Computed values

At the r2SCAN+rVV10 level, polar orthorhombic (Pca21) HfO2 with Y on 12.5% of the cation sites and compensating vacancies on 3.12% of the O sites ((001) film at 0% biaxial strain, one quasi-random Hf28Y4O62 cell) shows an effective coordination number of Y of 6.8, a mean bond length of Y of 2.285 Å, an effective coordination number of Hf of 6.5, a mean bond length of Hf of 2.124 Å, an effective coordination number of O of 3.4 and a mean bond length of O of 2.137 Å. According to r2SCAN+rVV10, polar orthorhombic (Pca21) Hf0.5Zr0.5O2 with Y on 6.25% of the cation sites and compensating vacancies on 1.56% of the O sites (stress-free, one quasi-random Hf15Zr15Y2O63 cell) has an effective coordination number of Y of 6.4, a mean bond length of Y of 2.257 Å, an effective coordination number of Hf of 6.7, a mean bond length of Hf of 2.131 Å, an effective coordination number of Zr of 6.6 and a mean bond length of Zr of 2.142 Å. At the r2SCAN+rVV10 level, charge-compensated Y/Ge co-doped polar orthorhombic ZrO2 (Pca2_1) with Y on 12.5% and Ge on 6.25% of cation sites and vacancies on 3.12% of O sites (stress-free, one quasi-random Zr26Y4Ge2O62 cell) (remark: the polar phase is strongly distorted) shows an effective coordination number of Y of 6.9, a mean bond length of Y of 2.286 Å, an effective coordination number of Zr of 6.4, a mean bond length of Zr of 2.136 Å, an effective coordination number of Ge of 4.4 and a mean bond length of Ge of 1.826 Å. According to r2SCAN+rVV10, anatase TiO2 co-doped with 1 Y on Ti and 1 Cl on O sites per 8 formula units (lowest arrangement found, stress-free, space group Cm) (remark: not checked against measurements; functionals give different space groups) has an effective coordination number of Y of 5.8, a largest displacement of Y from its ideal site of 0.28 Å, a largest displacement of O from its ideal site of 0.47 Å and a largest displacement of Cl from its ideal site of 1.09 Å. At the r2SCAN+rVV10 level, O-deficient, Y-doped monoclinic ZrO2 (P21/c), 6.25% of cation sites holding Y and 1.56% of O sites empty for charge neutrality (clamped to the polar phase's (001) plane at -2% biaxial strain, in its own lowest orientation, one quasi-random Zr30Y2O63 cell) shows an effective coordination number of Y of 6.7, a mean bond length of Y of 2.247 Å, an effective coordination number of Zr of 6.5, a mean bond length of Zr of 2.119 Å, an effective coordination number of O of 3.4 and a mean bond length of O of 2.124 Å. According to r2SCAN+rVV10, polar orthorhombic (Pca21) Hf0.5Zr0.5O2 with Y on 12.5% of the cation sites, Ge on 6.25% of the cation sites and compensating vacancies on 3.12% of the O sites (stress-free, one quasi-random Hf13Zr13Y4Ge2O62 cell) has an effective coordination number of Y of 6.8, a mean bond length of Y of 2.283 Å, an effective coordination number of Hf of 6.4, a mean bond length of Hf of 2.120 Å, an effective coordination number of Zr of 6.4 and a mean bond length of Zr of 2.138 Å. According to r2SCAN+rVV10, P21/c monoclinic Hf0.5Zr0.5O2 with 6.25% Y and 6.25% Ga cation-site substitution and 3.12% compensating O-site vacancies (stress-free, one quasi-random Hf14Zr14Y2Ga2O62 cell) has an effective coordination number of Y of 6.7, a mean bond length of Y of 2.270 Å, an effective coordination number of Hf of 6.5, a mean bond length of Hf of 2.115 Å, an effective coordination number of Zr of 6.6 and a mean bond length of Zr of 2.138 Å. According to r2SCAN+rVV10, polar orthorhombic (Pca21) ZrO2 with Y on 6.25% of the cation sites and Nb on 6.25% of the cation sites ((001) film at +2% biaxial strain, one quasi-random Zr28Y2Nb2O64 cell) has an effective coordination number of Y of 6.7, a mean bond length of Y of 2.282 Å, an effective coordination number of Zr of 6.5, a mean bond length of Zr of 2.154 Å, an effective coordination number of Nb of 5.9 and a mean bond length of Nb of 2.030 Å.